DFT results

[DFT-PBEsol] Cu self-diffusion along the coincidence interface of Cu(111) with Ta-terminated trigonal Ta2N(0001), commensurate 13:9 interface supercell, rotated 13.9°, Ta2N strained -1.2%/-1.2% (remark: the same calculation in r2SCAN missed its lab check; an idealized interface): diffusion barrier of the Cu vacancy along [-101] = 1.18 eV, diffusion barrier of the Cu vacancy along [1-21] = 1.18 eV, migration energy of the Cu self-interstitial atom (SIA) in the [-101] direction = 0.20 eV, migration energy of the Cu self-interstitial atom (SIA) in the [1-21] direction = 0.20 eV